Simulation summary

HSEsol predicts that the (100) surface of GaAl2As3 (Cmc21) (12.0 Å film) has an ionization energy of 5.75 eV.
HSE gives a sheet of SeTe3W2 (Cm) (3 layers thick) (remark: doubtful) an ionization energy of 4.43 eV.